Calculated properties

compound  system  method  bond distance between Pb and the ligand's phenolic O [Å]  r(Pb-OH) [Å]
[Pb(C₆H₄O₂)(OH)]- in aqueous media  distorted trigonal pyramidal, singlet, ligand bound by 2 phenolic O; ligand, in any protonation state: catecholate  B3LYP-D4/C-PCM with no outer waters  2.306  2.273